First-principles data

## GeBiSbTe4 (space group #160), freestanding sheet, 1-layer
DFT-HSE06 results
remark: doubtful
ionization potential: 5.47 eV

## Ge(001) slab, 4.3 Å film, hydrogen-capped
DFT-r2SCAN results
ionization potential: 5.62 eV

## MgCd$_4$Se$_5$(11$\bar{2}$0) slab (space group R3m), 6.5 Å film
r²SCAN+D3(BJ) results
ionization potential: 5.99 eV

## Sn2NBr (space group Pmn21), sheet, 1 layer
PBE0@PBE results
ionization potential: 5.85 eV

## BiTeI (space group P3m1), two-dimensional (2D) nanosheet, 2 layers
PBE+D3(BJ) results
remark: doubtful
ionization potential: 5.10 eV

## WMoS$_4$ (space group Pm), two-dimensional (2D) nanosheet, 1 layer
PBE+D3(BJ) results
ionization potential: 5.81 eV

## 4H-ZnS(10$\bar{1}$0) slab, 13.3 Å film
PBEsol+D3 results
ionization potential: 5.92 eV
measured: ZnS (phase not stated): ionisation energy 7.6 eV

## α-Ga$_2$O$_3$(10$\bar{1}$1) slab, 4.2 Å film
DFT-PBE results
ionization potential: 7.04 eV

## O1-NiO$_2$, two-dimensional (2D) nanosheet, 2 layers
PBE+D3(BJ) results
ionization potential: 8.02 eV

## GaAlP$_2$(11$\bar{2}$0) slab (space group P3m1), 5.7 Å film
HSE06+D3(BJ) results
ionization potential: 6.19 eV

## zinc-blende SiC(110) slab, 9.2 Å film, hydrogen-capped
DFT-PBEsol results
ionization potential: 5.09 eV

## InCl(001) slab (space group Cmcm), 9.0 Å film
DFT-PBEsol results
ionization potential: 5.14 eV